Calculated properties

| compound | symmetry | case | method | remark | result |
|---|---|---|---|---|---|
| PbBi2O6 | P-31m | - | MACE-MPA-0 (machine-learned potential) | - | elastic stiffness constant C44 28.96 GPa; Hill-averaged Poisson ratio 0.299; longitudinal sound speed in the polycrystalline material 3.678 km/s; transverse acoustic velocity v_T in polycrystalline form 1.968 km/s; Debye temperature from elastic constants 255.8 K |
| CaBiTe₂Br | #12 | - | MACE-MPA-0 (machine-learned potential) | - | lowest Γ-point phonon frequency excluding acoustic modes (imaginary reported as negative) 18.95 cm^-1 |
| SrNiSO₆ | #149 | +1% biaxial strain in the (0001) plane, other dimensions held | HSE | - | avg. NN distance r_NN 1.770 Å; minimum first-shell distance around Ni 1.861 Å; d_max from Ni to its first coordination shell 1.861 Å |
| Sn2As2Te5 | P-3m1 | -1.5% biaxial strain in the (0001) plane | r²SCANh | doubtful | calculated lowest direct band-gap energy E_dir 0.476 eV |